r2SCAN+rVV10 gives the (110) L10 PtHg surface (12.6 Å film) a theoretical electronic band gap of 0.00 eV. EAM (force field) gives tetragonal Zr4Ti4CuAg3 (#107) (remark: doubtful: it relaxed to a cell whose proportions differ from the given one's by over 8%) an incompressibility of 117 GPa. WC gives a platinum atom occupying an aluminum lattice site (PtAl) (site 2 of 2) in D022 TaAl3 (1 in 27) (remark: doubtful: it includes the strain energy of another functional's geometry) an energy of substitution of -0.94 eV. PBEsol predicts that the (001) beta-LiSn surface (#141) (17.1 Å film) has a surface energy per unit area of 0.72 J m-2. HSE06 predicts that the neutral lanthanum vacancy (VLa) (site 4 of 5) in tetragonal La14YAl (#123) (32-atom cell, from the pure elements) (remark: doubtful: it includes the strain energy of another functional's geometry) has a defect formation energy of 1.47 eV. HSE06+D3(BJ) gives a phosphorus atom occupying a sulfur lattice site (PS) in trigonal PdSeS (#156) (1 in 9) a density of states N(E) averaged over approximately EF ± 0.4 eV of 0.219 states/eV per atom. SCAN+rVV10 gives the (10-10) trigonal Y3PTe2 surface (#164) (3.6 Å film) a theoretical electronic band gap of 0.00 eV. SOGGA gives tetragonal LiCu3Cl4 (#121) a mean atomic volume of 18.7 A^3/atom.